{"compound": "In3As2Sb", "space_group": "P63mc, hexagonal", "system": "neutral antisite As on the Sb sublattice, 36-atom supercell, elemental reference states", "method": "r2SCAN+D3(BJ)", "remark": "doubtful: it includes the strain energy of another functional's geometry", "energy of formation [eV]": -0.39}
{"compound": "SnPb2SeTe2", "space_group": "P1, triclinic", "system": "neutral Se-site vacancy (next to 4 Pb and 2 Sn), 24-atom supercell, elemental reference states", "method": "PET-MAD-S 1.6 (machine-learned potential)", "energy of formation [eV]": 2.49}